N at the Σ9 (221)[1-10] symmetric tilt grain boundary in bcc Mo, 1.12 solute atoms per nm² by DFT (r2SCAN) (remark: this method missed its lab check) -> segregation energy at the most stable site, relative to the most stable site in bulk Mo (negative = bound) -2.38 eV